First-principles data

According to DFT (LDA), tetragonal MgAgCu2 (I4/mmm, No. 139) has an E_f of -0.1 eV atom⁻¹. At the DFT (r2SCAN) level, tetragonal ZrInZn2 (I-4m2, No. 119) shows an E_f of -0.1 eV atom⁻¹. At the DFT (r2SCAN) level, tetragonal ordered AlSb0.5As0.5 (P-4m2, No. 115) (4/4 superlattice) shows an E_f of -0.4 eV atom⁻¹. At the AM05 level, rhombohedral AuAlS2 (R-3m, No. 166) shows an E_f of -0.7 eV atom⁻¹. According to SCAN+rVV10, tetragonal ZrTa3Si4Te4 (I4mm, No. 107) has an E_f of -0.5 eV atom⁻¹. At the SevenNet-0 (machine-learned potential) level, tetragonal In2ZnSiTe4 (I-42m, No. 121) shows an E_f of -0.2 eV atom⁻¹. At the DFT (r2SCAN) level, rhombohedral Mn3Ge4S3Se4 (R3m, No. 160) (remark: not the ground state) shows an E_f of -0.5 eV atom⁻¹. At the DFT (LDA) level, trigonal In5GaP4As2 (P3m1, No. 156) (remark: doubtful: it includes the strain energy of another functional's geometry) shows an E_f of -0.2 eV atom⁻¹. At the PET-OMat-S (machine-learned potential) level, tetragonal Ba2SrCaAu (P4/mmm, No. 123) shows an E_f of -0.3 eV atom⁻¹. At the r²SCAN+rVV10 level, rhombohedral ZnSiAs2 (zinc silicon arsenide) (R3m, No. 160) (remark: doubtful: it includes the strain energy of another functional's geometry) shows an E_f of -0.2 eV atom⁻¹. Measurements on ZnSiAs2 (I-42d) find a formation enthalpy of -92.9 kJ/mol. According to PET-OMat-S (machine-learned potential), monoclinic Zr4PdPtSi4 (C2/m, No. 12) has an E_f of -1.0 eV atom⁻¹. According to SOGGA11, In4GaBSb6 (C222) (remark: doubtful: it includes the strain energy of another functional's geometry) has an E_f of 0.2 eV atom⁻¹. According to rev-vdW-DF2, orthorhombic Rb3TaSe2Po2 (Fmm2, No. 42) has an E_f of -0.8 eV atom⁻¹. According to vdW-DF-cx, triclinic HgIn2SeTe3 (P1, No. 1) has an E_f of -0.3 eV atom⁻¹. According to SevenNet-l3i5 (machine-learned potential), tetragonal ScPd5As (P4/mmm, No. 123) has an E_f of -0.7 eV atom⁻¹. According to hybrid DFT (HSE06), AlB3N3P (Cm) (remark: doubtful: it includes the strain energy of another functional's geometry) has an E_f of -0.7 eV atom⁻¹.